{"formula": "YCo2Si2", "sg": "I4/mmm", "case": "neutral Co on the Si site, 25-atom cell", "xc": "r2SCAN meta-GGA", "avg. 1NN radial relaxation around the defect (+ outward, − inward) [Å]": -0.033, "maximum host-atom displacement Δr_max [Å]": 0.057}
{"formula": "Ba2CoAgN", "sg": "P4/mmm", "case": "neutral Co vacancy, 30-atom cell", "xc": "r2SCAN meta-GGA", "remark": "doubtful", "avg. 1NN radial relaxation around the defect (+ outward, − inward) [Å]": 0.184, "maximum host-atom displacement Δr_max [Å]": 0.184}
{"formula": "BaAg3In4", "sg": "P4/mmm", "case": "neutral In vacancy, 32-atom cell", "xc": "r2SCAN meta-GGA", "avg. 1NN radial relaxation around the defect (+ outward, − inward) [Å]": -0.007, "maximum host-atom displacement Δr_max [Å]": 0.108}
{"formula": "Mg3Y3IrCuZn", "sg": "P3", "case": "neutral Mg-on-Y antisite, 27-atom cell", "xc": "r2SCAN meta-GGA", "avg. 1NN radial relaxation around the defect (+ outward, − inward) [Å]": -0.039, "maximum host-atom displacement Δr_max [Å]": 0.124}
{"formula": "KBr3", "sg": "R-3m", "case": "neutral Br vacancy (4-fold site), 32-atom cell", "xc": "r2SCAN meta-GGA", "avg. 1NN radial relaxation around the defect (+ outward, − inward) [Å]": -1.397, "maximum host-atom displacement Δr_max [Å]": 1.397}
{"formula": "Si4C3Ge", "sg": "Pmn2_1", "case": "neutral Si vacancy (next to 3 C), 32-atom cell", "xc": "r2SCAN meta-GGA", "remark": "doubtful: the result may have an error that comes from the set-up or the analysis", "avg. 1NN radial relaxation around the defect (+ outward, − inward) [Å]": 0.031}
{"formula": "Zr2PtGe2", "sg": "P4/mbm", "case": "neutral Pt on the Ge site, 30-atom cell", "xc": "r2SCAN meta-GGA", "avg. 1NN radial relaxation around the defect (+ outward, − inward) [Å]": 0.012, "maximum host-atom displacement Δr_max [Å]": 0.144}
{"formula": "Ba2GaSnAs", "sg": "P-1", "case": "neutral Sn vacancy, 30-atom cell", "xc": "r2SCAN meta-GGA", "avg. 1NN radial relaxation around the defect (+ outward, − inward) [Å]": -0.026, "maximum host-atom displacement Δr_max [Å]": 0.445}
{"formula": "Ag5Al3", "sg": "C2/m", "case": "neutral Ag vacancy (site 3 of 3), 24-atom cell", "xc": "r2SCAN meta-GGA", "avg. 1NN radial relaxation around the defect (+ outward, − inward) [Å]": -0.043, "maximum host-atom displacement Δr_max [Å]": 0.097}
{"formula": "CaAg2Zn9", "sg": "C2/m", "case": "neutral Zn vacancy (site 3 of 3), 36-atom cell", "xc": "r2SCAN meta-GGA", "remark": "doubtful: a label or description may not fit the structure that was computed", "avg. 1NN radial relaxation around the defect (+ outward, − inward) [Å]": -0.234, "maximum host-atom displacement Δr_max [Å]": 2.204}
{"formula": "HfTi3Ni3Si5", "sg": "Pm", "case": "neutral Ti vacancy (next to 3 Ni, 7 Si and 2 Ti), 24-atom cell", "xc": "r2SCAN meta-GGA", "avg. 1NN radial relaxation around the defect (+ outward, − inward) [Å]": -0.062, "maximum host-atom displacement Δr_max [Å]": 1.094}
{"formula": "ScPdGa", "sg": "P-6m2", "case": "neutral Pd vacancy, 36-atom cell", "xc": "r2SCAN meta-GGA", "avg. 1NN radial relaxation around the defect (+ outward, − inward) [Å]": -0.035, "maximum host-atom displacement Δr_max [Å]": 0.371}
{"formula": "LaFeSi3", "sg": "I4mm", "case": "neutral La vacancy, 25-atom cell", "xc": "r2SCAN meta-GGA", "avg. 1NN radial relaxation around the defect (+ outward, − inward) [Å]": -0.156, "maximum host-atom displacement Δr_max [Å]": 0.338}
{"formula": "La2PdNi3Ga4", "sg": "P-4m2", "case": "neutral Ga vacancy (site 2 of 3), 30-atom cell", "xc": "r2SCAN meta-GGA", "avg. 1NN radial relaxation around the defect (+ outward, − inward) [Å]": -0.019, "maximum host-atom displacement Δr_max [Å]": 0.114}
{"formula": "Ti6InBi", "sg": "Amm2", "case": "neutral Ti vacancy (site 2 of 4), 32-atom cell", "xc": "r2SCAN meta-GGA", "avg. 1NN radial relaxation around the defect (+ outward, − inward) [Å]": -0.023, "maximum host-atom displacement Δr_max [Å]": 0.102}
{"formula": "Sc2AgGa", "sg": "Fm-3m", "case": "neutral Ga-on-Ag antisite, 32-atom cell", "xc": "r2SCAN meta-GGA", "avg. 1NN radial relaxation around the defect (+ outward, − inward) [Å]": -0.035, "maximum host-atom displacement Δr_max [Å]": 0.054}
{"formula": "LaScGa6", "sg": "P4/mmm", "case": "neutral Sc vacancy, 32-atom cell", "xc": "r2SCAN meta-GGA", "avg. 1NN radial relaxation around the defect (+ outward, − inward) [Å]": -0.106, "maximum host-atom displacement Δr_max [Å]": 0.151}
{"formula": "Cu3VS2Te2", "sg": "Cmm2", "case": "neutral Cu vacancy (site 1 of 2), 32-atom cell", "xc": "r2SCAN meta-GGA", "avg. 1NN radial relaxation around the defect (+ outward, − inward) [Å]": -0.042, "maximum host-atom displacement Δr_max [Å]": 0.122}
{"formula": "HNiOF", "sg": "R3m", "case": "neutral O vacancy, 28-atom cell", "xc": "r2SCAN meta-GGA", "avg. 1NN radial relaxation around the defect (+ outward, − inward) [Å]": -1.118, "maximum host-atom displacement Δr_max [Å]": 1.118}
{"formula": "PbBAsO5", "sg": "P3_1", "case": "neutral O vacancy (site 2 of 5), 24-atom cell", "xc": "r2SCAN meta-GGA", "remark": "doubtful: the result may have an error that comes from the set-up or the analysis", "avg. 1NN radial relaxation around the defect (+ outward, − inward) [Å]": 0.423}
{"formula": "ordered Ga0.25Al0.75As0.5Sb0.5", "sg": "P-4m2", "case": "neutral Al on the As site, 32-atom cell", "xc": "r2SCAN meta-GGA", "avg. 1NN radial relaxation around the defect (+ outward, − inward) [Å]": 0.086, "maximum host-atom displacement Δr_max [Å]": 0.113}
{"formula": "Ga7P3As2Sb2", "sg": "Cm", "case": "neutral Ga vacancy (next to 4 Sb), 42-atom cell", "xc": "DFT (PBEsol)", "avg. 1NN radial relaxation around the defect (+ outward, − inward) [Å]": -0.408, "maximum host-atom displacement Δr_max [Å]": 0.432}
{"formula": "NiCdF6", "sg": "R-3", "case": "neutral Ni vacancy, 32-atom cell", "xc": "r2SCAN meta-GGA", "avg. 1NN radial relaxation around the defect (+ outward, − inward) [Å]": -0.049, "maximum host-atom displacement Δr_max [Å]": 0.918}
{"formula": "LaYPd2", "sg": "P4/mmm", "case": "neutral Pd on the Y site, 32-atom cell", "xc": "r2SCAN meta-GGA", "avg. 1NN radial relaxation around the defect (+ outward, − inward) [Å]": 0.117, "maximum host-atom displacement Δr_max [Å]": 0.505}
{"formula": "V3Ru", "sg": "Fm-3m", "case": "neutral vanadium vacancy (next to 4 Ru and 4 V), 32-atom cell", "xc": "r2SCAN meta-GGA", "avg. 1NN radial relaxation around the defect (+ outward, − inward) [Å]": -0.051, "maximum host-atom displacement Δr_max [Å]": 0.141}
{"formula": "Au3Ag4Sn2", "sg": "C2/m", "case": "neutral Au vacancy (next to 6 Ag, 3 Au and 3 Sn), 36-atom cell", "xc": "r2SCAN meta-GGA", "avg. 1NN radial relaxation around the defect (+ outward, − inward) [Å]": -0.047, "maximum host-atom displacement Δr_max [Å]": 0.107}
{"formula": "Ba2Ag4SbAs3", "sg": "P-4m2", "case": "neutral Ag vacancy (site 3 of 3), 30-atom cell", "xc": "r2SCAN meta-GGA", "avg. 1NN radial relaxation around the defect (+ outward, − inward) [Å]": -0.210, "maximum host-atom displacement Δr_max [Å]": 0.343}
{"formula": "Li2BaMnV2O8", "sg": "P-3", "case": "neutral O vacancy (4-fold site), 42-atom cell", "xc": "r2SCAN meta-GGA", "remark": "doubtful: the result may have an error that comes from the set-up or the analysis", "avg. 1NN radial relaxation around the defect (+ outward, − inward) [Å]": 0.134}
{"formula": "PtNiAl3", "sg": "P3m1", "case": "neutral Al vacancy (site 6 of 9), 45-atom cell", "xc": "r2SCAN meta-GGA", "avg. 1NN radial relaxation around the defect (+ outward, − inward) [Å]": -0.049, "maximum host-atom displacement Δr_max [Å]": 0.196}
{"formula": "La13Zn2", "sg": "P-1", "case": "neutral Zn vacancy, 30-atom cell", "xc": "r2SCAN meta-GGA", "avg. 1NN radial relaxation around the defect (+ outward, − inward) [Å]": -0.099, "maximum host-atom displacement Δr_max [Å]": 0.414}
{"formula": "Fe4CoNi7", "sg": "P-1", "case": "neutral Fe on the Ni site (site 4 of 4), 24-atom cell", "xc": "r2SCAN meta-GGA", "avg. 1NN radial relaxation around the defect (+ outward, − inward) [Å]": 0.011, "maximum host-atom displacement Δr_max [Å]": 0.052}
{"formula": "WPd6Zn", "sg": "P4/mmm", "case": "neutral Pd on the W site, 32-atom cell", "xc": "r2SCAN meta-GGA", "avg. 1NN radial relaxation around the defect (+ outward, − inward) [Å]": 0.052, "maximum host-atom displacement Δr_max [Å]": 0.056}